DFT results

Calculations on Ga2InN2Sb (P3m1) (on the lattice of InAl2N2Sb) with r²SCAN+rVV10 yield a N(E) within ~0.2 eV of E_F of 0.172 states/eV per atom.
Calculations on BiInRb2I6 (R3) with GGA-PBEsol yield an atomic volume of 46.5 Å^3/atom.
With GGA-PBEsol, we obtain for Cu3Rh (P63/mmc) a theoretical band gap of 0.00 eV.
With r²SCAN, we obtain for BaLaFeRuO6 (P-42c) a N(E) within ~0.4 eV of E_F of 0.221 states/eV per atom, a spin polarisation of the electronic states near the Fermi level of -67.13 %, a largest atomic spin magnetic moment of 4.003 μB and a configurational energy (I-4 ordering taken as zero) of 23.84 meV atom⁻¹.
Calculations on wurtz-stannite CZGeSe (+1.6% biaxial strain in the (100) plane) with r²SCAN yield a lattice parameter along the a axis of 7.746 Å, a unit-cell edge length b of 6.943 Å, a cell parameter along the c axis of 6.607 Å, a density of 5.430 g/cc, a mean nearest-neighbour distance of 2.417 Å and a minimum first-shell coordination distance d_min of Cu of 2.413 Å. In the lab, unstrained Cu2ZnGeSe4 (stannite, I-42m) shows a density of 5.549 g/cm³ (300 K, X-ray).
With GGA-PBEsol, we obtain for CuZrMg (P4/nmm) a N(E) within ~0.2 eV of E_F of 0.458 states/eV per atom, a Hill shear modulus of 42.28 GPa, an aggregate Young's modulus Y (VRH) of 106.1 GPa, an elastic stiffness constant C11 of 116.0 GPa, an elastic stiffness constant C12 of 52.10 GPa and an elastic stiffness constant C13 of 52.27 GPa.
With HSE, we obtain for Al2Ga2AgCu3Te8 (C2) (+0.8% biaxial strain in the (001) plane) a maximum first-shell Te–neighbour separation r_max of 2.754 Å and a strain component in the direction normal to (001) of -0.760 %.
With SG4, we obtain for Mg6BiSbN (F-43m) (+3% biaxial strain in the (001) plane) a N(E) within ~0.2 eV of E_F of 0.343 states/eV per atom, an elastic strain energy of 3.891 meV atom⁻¹ and an average in-plane stress (tensile positive) of 1.217 GPa.
With MACE-MPA-0 (machine-learned potential), we obtain for VLa4P2Se (P2/m) (remark: not the ground state) a bulk modulus of 60 GPa.
Calculations on BiSbTe3 (C2/m) with DFT-LDA yield a N(E) within ~0.2 eV of E_F of 0.125 states/eV per atom.
With r²SCAN, we obtain for Ag5Al6 (Immm) a density of 6.202 g/cc, a mean nearest-neighbour distance of 2.703 Å, a lattice parameter along the a axis of 4.184 Å, a unit-cell edge length b of 7.224 Å, a cell parameter along the c axis of 12.42 Å and a mean first-shell distance at the Ag site of 2.924 Å.
With r²SCAN+rVV10, we obtain for WNb4Se10 (R3m) (+3% biaxial strain in the (0001) plane, other dimensions held) a N(E) within ~0.4 eV of E_F of 0.608 states/eV per atom, an elastic strain energy of 24.22 meV atom⁻¹ and an average in-plane stress (tensile positive) of 5.704 GPa.
With r²SCAN+rVV10, we obtain for Pt3NbS8 (C2/m) an average nearest-neighbor distance at the 6-coordinate Nb site of 2.481 Å.
Calculations on C12H8N2Te4 (P-1) (at 2 GPa) with HSE06+D3(BJ) yield a theoretical band gap of 0.00 eV.
Calculations on CaSeO3 (P21/c) (+1.5% biaxial strain in the (010) plane) with GGA-PBEsol yield a theoretical minimum direct band gap of 4.377 eV.
With r²SCAN, we obtain for CuPtK5O2 (P4/mmm) a Hill shear modulus of 13.02 GPa, an aggregate Young's modulus Y (VRH) of 33.08 GPa, an elastic stiffness constant C11 of 50.65 GPa, an elastic stiffness constant C12 of 5.45 GPa, an elastic stiffness constant C13 of 8.25 GPa and an elastic stiffness constant C33 of 74.67 GPa.